Simulation summary

Formula & System & Theory & Remark & Result \\
\hline
V_Ca on the Ca/Si-terminated (001) surface of CrB-type CaSi & without surface reconstruction & r2SCAN + transition-state theory with r2SCAN vibrations & this method missed its lab check on pure metals' adatoms; its lowest form is Si vacancy plus Si on Ca's site; a lower path may exist; may not be converged with the cell's size; this ideal face wouldn't be stable in equilibrium; uses lower magnetic states in which it wasn't relaxed & log10 of the surface diffusion coefficient for mass transport times layer thickness, δD_s in cm³/s, at 100 °C across [100] for the stoichiometric crystal -57.4; log10 of the surface diffusion coefficient for mass transport times layer thickness, δD_s in cm³/s, at 300 °C across [100] for the stoichiometric crystal -40.4; log10 of the surface diffusion coefficient for mass transport times layer thickness, δD_s in cm³/s, at 400 °C across [100] for the stoichiometric crystal -35.7 \\
Ni vacancy on Ni/Si-terminated fluorite NiSi2(110) & without surface reconstruction & PBEsol + transition-state theory with r2SCAN vibrations & the same calculation in r2SCAN missed its lab check on pure metals' adatoms; its lowest form is Si vacancy plus Si on Ni's site; which defect holds an off-stoichiometry is unsure; a lower path may exist; this ideal face wouldn't be stable in equilibrium & log₁₀ δD (surface mass transport, cm³/s, 100 °C, along [-110], stoichiometric) -30.1; log₁₀ δD (surface mass transport, cm³/s, 300 °C, along [-110], stoichiometric) -23.1; log₁₀ δD (surface mass transport, cm³/s, 400 °C, along [-110], stoichiometric) -21.1 \\